DFT results

DFT-r2SCAN predicts that an O atom (bonded to 2 In and 2 Zn; 3.87 Å from the defect) at interstitial H (charge +1; as a hydroxyl; nearest metals Ga at 2.3 Å, Zn at 2.5 Å, Zn at 2.7 Å, In at 2.8 Å and In at 3.5 Å) in non-crystalline InGaZnO4 formed by cooling at 270 kelvin per picosecond (remark: such values missed their lab check; a learned potential made the glass; includes a lasting rearrangement of the glass) has a quadrupole coupling C_Q of ¹⁷O of -1.89 MHz and a field-gradient asymmetry η of 0.11.